Computed values

r²SCAN+rVV10 predicts that monoclinic C10H12N2O5S in #4 has an average Bader volume of C of 9.3 Å^3, an average Bader volume of H of 4.9 Å^3, an average Bader volume of O of 17.7 Å^3, an average Bader volume of N of 15.6 Å^3 and an average Bader volume of S of 5.8 Å^3.